[r2SCAN+rVV10] monoclinic ZrO2 (P21/c) alloyed with Si at 12.5% of the metal sites, stress-free, Zr28Si4O64 SQS supercell, one configuration (remark: the monoclinic phase is strongly distorted; a more distorted form of the stress-free monoclinic phase is lower): monoclinic angle = 96.3 degrees, volume per cation site = 34.38 Å³
[r2SCAN meta-GGA] amorphous In-Ga-Zn-O (In:Ga:Zn = 3:2:1), In atom (bonded to 4 O; to 5 O without the defect; 2.58 Å from the defect) at an O vacancy holding one H (charge +1; as H on metal; the missing O was bonded to 3 In and 1 Ga; nearest metals In at 1.9 Å, In at 2.2 Å, In at 2.6 Å, Ga at 2.7 Å and In at 3.8 Å) (remark: such values missed their lab check, which had only other elements; a learned potential made the glass): quadrupole coupling C_Q of ¹¹⁵In = 192 MHz, field-gradient asymmetry η = 0.76
[transition-state theory on ωB97M-V//r2SCAN+rVV10] α-cristobalite SiO2(101) with 4.9 single silanols per nm², reaction O-SiMe2(NMe2)* + H2O2 → O-SiMe2(OOH)* + HNMe2 (co-reactant's ligand exchange; following O-H* + SiMe2(NMe2)2 → O-SiMe2(NMe2)* + HNMe2; the grafted Si is bonded to one O of the surface), 1.63 nm² cell (remark: r2SCAN+rVV10 missed its lab check on barriers; a higher saddle may lie on the way; a lower path may exist): log10 of the rate constant of crossing the barrier in s⁻¹ (from the adsorbed state, 100 °C) = 1.0, log10 of the rate constant of crossing the barrier in s⁻¹ (from the adsorbed state, 200 °C) = 3.4, log10 of the rate constant of crossing the barrier in s⁻¹ (from the adsorbed state, 300 °C) = 5.0, log10 of the rate constant of crossing the barrier in s⁻¹ (from the adsorbed state, 400 °C) = 6.1
[RPBE//rev-vdW-DF2] Ta(CH3O)2N* + CH3O* formation from Ta(CH3O)3N* on the (10-11) plane of ε-TaN with a terminating N layer (remark: this method puts whole depositions too far uphill): reaction energy (each species adsorbed separately) = -0.70 eV
[r2SCAN meta-GGA] amorphous InGaZnO4, O atom (bonded to 3 In and 1 Ga; 2.47 Å from the defect) at interstitial H (charge +1; as a hydroxyl; nearest metals Ga at 2.3 Å, Zn at 2.4 Å, Zn at 2.6 Å, In at 2.8 Å and In at 2.8 Å) (remark: not checked against measurements; a learned potential made the glass; includes a lasting rearrangement of the glass; without the cell's charged background, about 0.2 eV higher per unit of positive charge; with the core hole its sign may differ): initial-state O 1s binding-energy shift (relative to its element's mean in the defect-free film) = 0.29 eV, initial-state O 1s binding-energy shift (relative to the same atom without the defect) = 0.09 eV
[r2SCAN+rVV10] tetragonal (P42/nmc) HfO2, clamped to the polar phase's (101) plane at 0% biaxial strain, in its own lowest orientation (remark: this method missed its lab check): energy relative to the polar Pca21 film = 82.9 meV per formula unit
[r2SCAN meta-GGA] m-phase Hf0.5Zr0.5O2 (P21/c) containing lutetium at 12.5% and tantalum at 12.5% of all cations, stress-free, Hf12Zr12Lu4Ta4O64 SQS supercell, one configuration (remark: not checked against measurements): shortest edge of the pseudocubic cell = 5.133 Å, middle edge of the pseudocubic cell = 5.207 Å, longest edge of the pseudocubic cell = 5.310 Å
[r2SCAN+rVV10] SiH3(NiPr2) adsorbed on hydroxylated monoclinic ZrO2(-111), with 4.5 bridging OH per nm², coverage 0.75 per nm², intact (remark: a bond of the surface opens): deformation energy of the surface = 1.95 eV, deformation energy of the adsorbate = 3.65 eV, interaction energy of the deformed adsorbate and surface = -6.82 eV, nonlocal dispersion term of the adsorption energy = -0.64 eV
[ωB97X-D3(BJ)] gaseous WO2(OEt)2⁻, doublet, anion of: diethoxodioxotungsten: lowest Hirshfeld spin population on one ethoxo ligand = 0.08, highest Hirshfeld spin population on one ethoxo ligand = 0.09
[r2SCAN+rVV10] one Ne atom on free-standing graphene with a divacancy: zero-point correction to the energy relative to the free gas (at the transition state for passing through) = 0.065 eV
[HSE06 hybrid DFT] extra O atom at an interstitial site near the amorphous Al2O3/amorphous InGaZn4O7 interface, 7.0 Å into the amorphous InGaZn4O7 from interface 2, bonded to 1 In + 3 Zn at charge +2, bonded to 1 Ga + 2 In + 1 Zn at charge -2 (remark: one site in one model; the defect moves or rebonds away from this site; not converged with the cell's size; this method missed its lab check): transition level above valence band of amorphous InGaZn4O7 (0/-2) = 1.43 eV, transition level below conduction band of amorphous InGaZn4O7 (0/-2) = 1.04 eV, transition level above valence band of amorphous Al2O3 (0/-2) = 1.73 eV, transition level below conduction band of amorphous Al2O3 (0/-2) = 3.71 eV
[r2SCAN+rVV10] a free-standing (-111) film of 6 cation layers cut from monoclinic (P21/c) Hf0.5Zr0.5O2, Hf and Zr in alternate planes, 2×1 cell, bare (remark: not checked against measurements): mean bond length of O bound to 2 cations (at the surface) = 1.98 Å, mean Bader charge of O bound to 2 cations (at the surface) = -1.21 e, mean bond length of O bound to 3 cations (at the surface) = 2.14 Å, mean Bader charge of O bound to 3 cations (at the surface) = -1.33 e, mean bond length of O bound to 4 cations (at the surface) = 2.19 Å, mean Bader charge of O bound to 4 cations (at the surface) = -1.36 e
[PBE0-D3(BJ)//ωB97X-D3(BJ)] vapor-phase AlH3(NH3) splitting into neutral AlH3 and NH3 fragments (remark: not checked against measurements): bond dissociation energy at 0 K = 1.16 eV
[rev-vdW-DF2] reaction Al(EtCp)* → Al* + (EtCp)* on Al/Ir-terminated IrAl(110) (remark: this method missed its lab check; the saddle has no imaginary mode on a rigid slab): activation barrier from the adsorbed reactant = 1.18 eV, energy of the transition state relative to the gas-phase reactant = -2.37 eV
[PBE0-D3(BJ)] gas-phase reaction TiH → Ti + H: Ti-H distance to the leaving ligand in the reactant = 1.757 Å, total Wiberg-Mayer bond order to the leaving ligand = 0.84, relaxed force constant of the bond that breaks = 143 N/m, Bader charge on the leaving ligand in the reactant = -0.58 e, electronic dissociation energy to unrelaxed fragments = 257 kJ/mol
[HSE06 on r2SCAN+rVV10 geometries] Ge-doped m-Hf0.5Zr0.5O2 (space group P21/c), 6.25 cat.% Ge, with uncompensated O vacancies at 1.56% of O sites, stress-free, Hf15Zr15Ge2O63 SQS supercell, one configuration (remark: not checked against measurements): computed band gap (counting any defect levels) = 3.65 eV
[harmonic transition-state theory on r2SCAN+rVV10//rev-vdW-DF2] the reaction Ru(acac)2(CO)* → Ru(acac)(CO)* + acac* on Ru/Si-terminated CsCl-type RuSi(110), acac: acetylacetonate (remark: the same calculation in rev-vdW-DF2 missed its lab check on barriers): log10 of the forward rate constant in s⁻¹ (200 °C) = 7.6, log10 of the forward rate constant in s⁻¹ (300 °C) = 8.5, log10 of the forward rate constant in s⁻¹ (400 °C) = 9.1, log10 of the backward rate constant in s⁻¹ (300 °C, per site at unit coverages) = 5.8
[DD-RSH-CAM] ordered Sc0.125Al0.875N (Cm, #8), oxygen-for-nitrogen substitution (ON), ordered alloy structure, 2a position with a local environment of 3 Al and 1 Sc, site–neighbour distances averaging 1.92 Å (remark: a lower state may be missing; a further charge may be stable; this method missed its lab check): highest stable charge = 1 e, lowest stable charge = -1 e
[transition-state theory on rev-vdW-DF2//r2SCAN+rVV10] Cu(111) (clean surface), reaction Ru(dmbd)(CO)3 → Ru(dmbd)(CO)2* + CO* (Ru(dmbd)(CO)3 = tricarbonyl(2,3-dimethylbutadiene)ruthenium) at a full inhibitor layer of ethanol (bound by EtOH → C2H5O* + ½ H2; 4.7 per nm²), A = 1.48 nm², P = 10 Pa (remark: not checked against measurements; from a constrained structure, not a true saddle; the inhibitors move aside, over an unknown barrier; with estimated vibrations): Arrhenius activation energy of the reaction from the adsorbed state (250 °C) = 1.30 eV, log10 of the rate constant of the reaction from the adsorbed state in s⁻¹ (250 °C) = -1.4, log10 of the forward rate per site in s⁻¹, ignoring the reverse reaction (250 °C) = -13.4
[PBE0-D3(BJ)//ωB97X-D3(BJ)] gas-phase dissociative ionization e⁻ + Zn(CH2SiMe3)Cl → ZnCl⁺ + CH2SiMe3 + 2 e⁻ (remark: not checked against measurements): thermochemical threshold energy at 0 K = 12.11 eV
[transition-state theory on r2SCAN+rVV10 (no better than guessing on published processes)] bare Mo(110) versus amorphous SiO2 with 4.1 OH per nm², initial uptake of Mo(CO)6 after the inhibitor pivalic acid (100 Pa; a full layer wherever it stays), precursor at 10 Pa (remark: this method missed its lab check on sticking probabilities; first steps on ideal surfaces, not a film's selectivity; one patch of a glass that a learned potential made; the slab has a lower form; this approach missed its lab check on selectivity; uptake on Mo(110) is rough): log10 of the uptake rate on Mo(110) over that on SiO2 (250 °C) = -7.5
[r2SCAN meta-GGA] amorphous GaZnO_x (Ga/Zn = 1/5), Zn atom (neighbours O at 1.94, 1.96, 2.00 and 2.09 Å; nearest metal Ga at 2.86 Å; 4.67 Å from the defect) at an O vacancy holding one H (charge 0; as H on metal; the missing O was bonded to 1 Ga and 3 Zn; nearest metals Ga at 1.7 Å, Zn at 2.1 Å, Zn at 2.1 Å, Zn at 2.5 Å and Ga at 3.2 Å) (remark: a learned potential made the glass; this form is never the stable one in HSE06): net s spin on the atom (in its PAW sphere) = 0.001 electrons, net p spin on the atom (in its PAW sphere) = 0.001 electrons, net d spin on the atom (in its PAW sphere) = 0.002 electrons
[rev-vdW-DF2] surface reaction CH3C(O)CHCCHC(ads) + O(ads) → CH2C(O)CHCCHC(ads) + OH(ads) on Ir(111) (remark: this method missed its lab check; the barrier may be too low, as DFT didn't follow the whole path): activation barrier from the separately adsorbed reactants = 1.05 eV
[rev-vdW-DF2] *CH3C(CH)O → *CH3C(C)O + *H on RuAl(100) (Al-terminated) (remark: a much lower path may exist): C-H distance in the transition state (breaking bond) = 1.71 Å, magnitude of the transition state's imaginary frequency (rigid slab) = 370 cm-1, net Bader charge on the adsorbate in the transition state = -2.24 e, zero-point correction to the forward barrier = -0.10 eV